Calculated properties

LaIrBiO6 (P-31c, no. 163) by r²SCAN → magnetic moment 0.11 μB/atom
TiW3C2N2 (P3m1, no. 156), on the lattice of CrW3C2N2 by AM05 → magnetic moment 0.00 μB/atom